LiTaCoAl (#216), neutral Vac_Al center, 32 atoms/cell by DFT (r2SCAN) → mean outward shift of the defect site's first shell of neighbours -0.039 Å, largest shift of a host atom 0.126 Å